Simulation summary

GeTaF$_{9}$ [R$\bar{3}$, no. 148]; r2SCAN+D4; sliding energy barrier 1.36 meV Å⁻²; sliding barrier ΔE$_{slide}$ (larger value if there are two inequivalent gaps) 1.73 meV Å⁻²
VS$_{2}$ [P$\bar{6}$2c, no. 190]; r2SCAN+rVV10; sliding energy barrier 0.17 meV Å⁻²; sliding barrier ΔE$_{slide}$ (larger value if there are two inequivalent gaps) 0.17 meV Å⁻²